DFT results

| crystal | space group | system | theory | remark | result |
|---|---|---|---|---|---|
| monoclinic SnCu2Te3 | Cm | Mg replacing Cu (Mg_Cu), on 1 of 10 sublattice sites | DFT (PBEsol) | - | ΔE_sub -0.88 eV |
| trigonal TiZrHf2Se8 | P3m1 | neutral vacancy on the Se sublattice (V_Se) (site 6 of 8), 36 atoms per supercell | r2SCAN+D3(BJ) | - | average outward breathing displacement of the defect's nearest neighbours 0.303 Å; greatest distance moved by any host atom 0.328 Å |
| hexagonal Hf5Si3 | P63/mcm | Sb replacing Si (Sb_Si), on 1 of 12 sublattice sites | r2SCAN meta-GGA | - | a-axis length 7.901 Å; c-axis lattice parameter 5.503 Å; average distance from the dopant site to its 11 nearest neighbors 2.964 Å; relative variation of the volume per atom 1.547 % |
| hexagonal Pd6BaSi4 | P-6m2 | neutral vacancy on the Pd sublattice (V_Pd) (11-fold site), 33-atom cell, chemical potentials of the pure elements | MACE-MPA-0 (machine-learned potential) | - | energy of formation 1.98 eV |
| cubic Cu6CaO8 | Fm-3m | neutral vacancy on the O sublattice (V_O), 30-atom cell, chemical potentials of the pure elements | SevenNet-l3i5 (machine-learned potential) | - | energy of formation 1.68 eV |
| B2 RhAl | Pm-3m | - | SOGGA | - | DOS near E_F (about ±0.4 eV) 0.314 states/eV per atom; Hill-averaged shear modulus G_H 113.3 GPa; Hill Young's modulus E_H 289.5 GPa; C11 347.1 GPa; C12 152.8 GPa; C44 125.5 GPa |
| rhombohedral AlIn3Zn2O8 | R-3m | neutral Al on the In site (Al_In), 28-atom cell, chemical potentials of the pure elements | r2SCAN meta-GGA | - | energy of formation -3.52 eV |
| MgPb3Se2Te2 | R3m | Cl substituting for Se (next to 3 Mg and 3 Pb), 1 in 8 | HSE06 hybrid DFT | - | theoretical maximum gap around the Fermi energy 0.700 eV; theoretical HOMO-LUMO gap 0.000 eV |
| rhombohedral TaZrTiSe6 | R3 | nanosheet, 2L | rVV10 | - | WF 5.21 eV |
| Au2MgCa | - | thin (10-10)-oriented layer, about 9 Å thick, orientation given in the ordered crystal's axes, with zinc in place of the outermost gold | DFT (PBEsol) | - | DOS near E_F (about ±0.2 eV) 0.565 states/eV per atom |
| tetragonal CuAg2Mg | I-4m2 | - | HSE06 hybrid DFT | - | DOS near E_F (about ±0.2 eV) 0.246 states/eV per atom; average Fermi velocity 14.66 10⁵ m/s |
| Ti2RuPt5 | Pbam | neutral Pt-on-Ru antisite, 32-atom cell, from the pure elements | r2SCAN meta-GGA | - | energy of formation -0.54 eV |
| orthorhombic PtNi5Co2Fe8 | Fmm2 | near configuration | r2SCAN+rVV10 | - | DOS near E_F (about ±0.4 eV) 0.734 states/eV per atom; spin polarization near the Fermi level -63.33 %; net spin magnetic moment per cell 60.98 μB; max. atomic spin moment m_s 3.081 μB |
| monoclinic NiCo8Cu2 | C2/m | - | DFT (PBEsol) | - | net magnetic moment μ 1.22 μ_B/atom |
| tetragonal Pd5La2Ge2 | P4/mmm | neutral vacancy on the Pd sublattice (V_Pd) (12-fold site), 36-atom cell, chemical potentials of the pure elements | HSE06 hybrid DFT | doubtful: it includes the strain energy of another functional's geometry | energy of formation 1.45 eV |
| monoclinic Cd6S5Se | Cm | - | r2SCAN meta-GGA | - | a-axis length 7.257 Å; unit-cell edge length b 4.193 Å; c-axis lattice parameter 20.66 Å; crystal density 4.861 g/cm³; mean NN distance 2.556 Å; average distance from Cd to its 4 nearest neighbors 2.567 Å |